DFT results

## WSe₂, Vac_Se[0] in a sheet, simulation box of 36 atoms
PBEsol results
thickness d from the bottommost to the topmost atom: 3.527 Å
average outward relaxation of the first-neighbor shell around the defect: -0.050 Å
maximum displacement of a host atom from its unrelaxed position: 0.150 Å

## SnBiSbS₄, Vac_Sb[0] in a sheet, simulation box of 28 atoms
r2SCAN results
thickness d from the bottommost to the topmost atom: 10.14 Å
average outward relaxation of the first-neighbor shell around the defect: 0.244 Å
maximum displacement of a host atom from its unrelaxed position: 0.419 Å

## FePS3, neutral Fe vacancy in a sheet, 30-atom cell
PBEsol results
thickness d from the bottommost to the topmost atom: 3.031 Å
average outward relaxation of the first-neighbor shell around the defect: 0.147 Å
maximum displacement of a host atom from its unrelaxed position: 0.188 Å

## Sb₂S₂BrI, Se_I in a sheet, 16.7% Se-doped
PBEsol results
thickness d from the bottommost to the topmost atom: 6.896 Å
average distance from the impurity site to the 2 nearest atoms: 2.690 Å
relative change in area per atom: -0.114 %

## monoclinic CaH₄CdO₄ (P2/m), 2D form, N = 2 layers
PBE+D3(BJ) results
thickness d from the bottommost to the topmost atom: 8.986 Å
average layer spacing d_avg: 4.726 Å

## Bi5SbTe9, neutral Bi-on-Te antisite (site 7 of 9) in a sheet, 30-atom cell
r2SCAN results
thickness d from the bottommost to the topmost atom: 7.770 Å
average outward relaxation of the first-neighbor shell around the defect: -0.097 Å
maximum displacement of a host atom from its unrelaxed position: 0.133 Å

## SiTe2, neutral Te vacancy in a sheet, 36-atom cell
PBE results
thickness d from the bottommost to the topmost atom: 3.335 Å
average outward relaxation of the first-neighbor shell around the defect: 0.278 Å
maximum displacement of a host atom from its unrelaxed position: 0.278 Å

## W2MoS6, neutral S vacancy (next to 2 Mo and 1 W) in a sheet, 27-atom cell
PBE results
thickness d from the bottommost to the topmost atom: 3.209 Å
average outward relaxation of the first-neighbor shell around the defect: -0.014 Å
maximum displacement of a host atom from its unrelaxed position: 0.069 Å

## SnCuO₂, Ga_Cu in a sheet, 11.1% Ga-doped
PBE results
thickness d from the bottommost to the topmost atom: 1.542 Å
average distance from the impurity site to the 4 nearest atoms: 1.925 Å
relative change in area per atom: 1.183 %

## WTe₂, Bi_W in a sheet, 8.33% Bi-doped, at an in-plane biaxial strain of -0.75%
PBE results
thickness d from the bottommost to the topmost atom: 3.808 Å
average distance from the impurity site to the 6 nearest atoms: 3.004 Å
relative change in area per atom: 0.000 %

## ScBiSb2Te6, neutral Te vacancy (site 4 of 6) in a sheet, 20-atom cell
PBEsol results
thickness d from the bottommost to the topmost atom: 7.229 Å
average outward relaxation of the first-neighbor shell around the defect: -0.129 Å
maximum displacement of a host atom from its unrelaxed position: 0.302 Å

## MoSe₂, P_Se in a sheet, 4.17% P-doped
PBEsol results
thickness d from the bottommost to the topmost atom: 3.392 Å
average distance from the impurity site to the 3 nearest atoms: 2.409 Å
relative change in area per atom: -0.181 %

## HfS₃, As_S (4-fold site) in a sheet, 8.33% As-doped
PBEsol results
thickness d from the bottommost to the topmost atom: 5.949 Å
average distance from the impurity site to the 4 nearest atoms: 2.711 Å
relative change in area per atom: 0.054 %

## GeBiSbTe₄, Vac_Te[0] (next to 3 Bi and 3 Ge) in a sheet, simulation box of 28 atoms
PBE results
thickness d from the bottommost to the topmost atom: 10.96 Å
average outward relaxation of the first-neighbor shell around the defect: -0.072 Å
maximum displacement of a host atom from its unrelaxed position: 0.322 Å

## Ge4S2SeTe, neutral Ge-on-Te antisite in a sheet, 32-atom cell
PBEsol results
thickness d from the bottommost to the topmost atom: 3.015 Å
average outward relaxation of the first-neighbor shell around the defect: -0.183 Å
maximum displacement of a host atom from its unrelaxed position: 0.223 Å

## RuOCl₂, Fe_Ru in a sheet, 25% Fe-doped, at an in-plane biaxial strain of -1%
PBE results
thickness d from the bottommost to the topmost atom: 3.325 Å
average distance from the impurity site to the 2 nearest atoms: 1.793 Å
relative change in area per atom: 0.000 %

## WS₂, S_W[0] in a sheet, simulation box of 36 atoms
PBEsol results
thickness d from the bottommost to the topmost atom: 3.161 Å
average outward relaxation of the first-neighbor shell around the defect: 0.046 Å
maximum displacement of a host atom from its unrelaxed position: 0.095 Å

## ordered In₀.₅Ga₀.₅Se, Vac_Ga[0] in a sheet, simulation box of 48 atoms
PBEsol results
thickness d from the bottommost to the topmost atom: 3.902 Å
average outward relaxation of the first-neighbor shell around the defect: -0.317 Å
maximum displacement of a host atom from its unrelaxed position: 0.823 Å

## As2Se3, neutral Se vacancy (site 1 of 3) in a sheet, 30-atom cell
PBE results
thickness d from the bottommost to the topmost atom: 6.069 Å
average outward relaxation of the first-neighbor shell around the defect: -0.208 Å
maximum displacement of a host atom from its unrelaxed position: 0.641 Å

## HfTiS4 (P2/m), sheet, 3 layers
PBE+D3(BJ) results
thickness d from the bottommost to the topmost atom: 14.24 Å
average layer spacing d_avg: 5.657 Å

## LaBiI₆, La_Bi[0] in a sheet, simulation box of 32 atoms
PBE results
thickness d from the bottommost to the topmost atom: 3.746 Å
average outward relaxation of the first-neighbor shell around the defect: 0.064 Å
maximum displacement of a host atom from its unrelaxed position: 0.135 Å

## BiSbSeTe₂, Vac_Te[0] (next to 3 Sb) in a sheet, simulation box of 35 atoms
PBE results
thickness d from the bottommost to the topmost atom: 7.171 Å
average outward relaxation of the first-neighbor shell around the defect: -0.056 Å
maximum displacement of a host atom from its unrelaxed position: 0.133 Å

## MnPS₃, P_Mn[0] in a sheet, simulation box of 30 atoms
PBE results
remark: not the ground state
thickness d from the bottommost to the topmost atom: 3.262 Å
average outward relaxation of the first-neighbor shell around the defect: -0.079 Å
maximum displacement of a host atom from its unrelaxed position: 0.080 Å

## tetragonal LiOH (P4/nmm), 2D form, N = 5 layers
r2SCAN+D3(BJ) results
thickness d from the bottommost to the topmost atom: 20.18 Å
average layer spacing d_avg: 4.142 Å